Simulation summary

## TiAl2BaO6 in R32, No. 155
SCAN results
electron effective mass m*: 1.03 m₀

## CuTiB in P-3m1, No. 164, (0001)-plane biaxial strain: -1.5%
GGA-PBEsol results
total energy per atom referenced to zero strain: 5.401 meV/atom
mean biaxial stress (tension positive): -4.922 GPa

## Ti5Co4Pt in P4/mmm
EAM (force field) results
remark: doubtful: it relaxed to a cell whose proportions differ from the given one's by over 8%
G_Hill: 40.72 GPa
aggregate Young's modulus Y (VRH): 111.6 GPa
single-crystal elastic constant C11: 186.6 GPa
single-crystal elastic constant C12: 99.86 GPa
single-crystal elastic constant C13: 141.2 GPa
single-crystal elastic constant C33: 162.6 GPa

## FeIrScB2 in I-4m2, No. 119
MVS results
net magnetic moment μ: 0.50 μ_B/atom

## Na2TaNbO6 in Imm2
GGA-PBEsol results
remark: doubtful
direction-averaged hole mass m_h (harmonic mean): 1.635 m₀

## Pd2Au3AgIn3 in P-62m
r2SCAN meta-GGA results
cell length a: 7.917 Å
lattice constant c: 3.014 Å
ρ_calc: 12.75 g/cm3
mean nearest-neighbor separation: 2.831 Å
minimum distance from Ag to its nearest neighbors: 2.795 Å
maximum distance from Ag to its first-shell neighbors: 3.014 Å

## Al3Ga3InAs7 in R3m, No. 160
GGA-PBEsol results
bulk modulus B_0: 68 GPa

## Cu2Co in P-3m1, No. 164, (0001)-plane biaxial strain: -1.5%
PET-OMat-S (machine-learned potential) results
average volume per atom: 11.2 Å³/atom